First-principles data

tantalum aluminum carbide Ta3Al2C [P4_132, No. 213], Si_Al center, site fraction 1/8 / rSCAN (remark: doubtful: it includes the strain energy of another functional's geometry) / substitution energy: 0.37 eV
silver tin telluride Ag2SnTe3 [Cc, No. 9], S_Te center (site 3 of 3), site fraction 1/18 / PET-OMat-S (machine-learned potential) / substitution energy: -0.10 eV
AuAg3In intermetallic [R3m, No. 160], Mg_In center, site fraction 1/7 / PBEsol (remark: doubtful) / substitution energy: -0.77 eV
tin platinum selenide SnPtSe4 [C2/m, No. 12], S_Se center (next to 2 Pt and 1 Sn), site fraction 1/24 / rVV10 (remark: doubtful: the reference from which the result counts may be unsound) / substitution energy: -0.15 eV
cadmium indium aluminum selenide CdInAlSe4 [I-4, No. 82], P_Se center, site fraction 1/20 / HSE06 (remark: doubtful: it includes the strain energy of another functional's geometry) / substitution energy: 2.09 eV
Sr3CoPtO6 [R-3c], Al substituting for Pt, 1 in 4 / PBEsol (remark: doubtful: the run may have ended in a false, metastable or unconverged electronic or spin state) / substitution energy: -6.19 eV
TiVMo6 intermetallic [P4/mmm, No. 123], Sn_V center, site fraction 1/4 / HSE06 / substitution energy: 1.46 eV
TaAl [I41/amd], Ga substituting for Al, 1 in 18 / r2SCAN+SOC / substitution energy: 0.14 eV
copper aluminium ditelluride (CuAlTe2) [I-42d, No. 122], Sn_Cu center, site fraction 1/10 / PBEsol+D3 (remark: doubtful: it includes the strain energy of another functional's geometry) / substitution energy: 1.86 eV
D024 Pd3Ti, vanadium on the Ti site (site 2 of 2), site fraction 1/12 / PBEsol / substitution energy: 1.89 eV
4Hb-tantalum disulphide, Li_Ta center (site 2 of 2), site fraction 1/12 / BEEF-vdW (remark: doubtful: it includes the strain energy of another functional's geometry) / substitution energy: 2.43 eV
scandium nickel phosphide ScNi2P2 [P-3m1, No. 164], Nb_Sc center, site fraction 1/6 / optPBE-vdW (remark: doubtful: it includes the strain energy of another functional's geometry) / substitution energy: 1.17 eV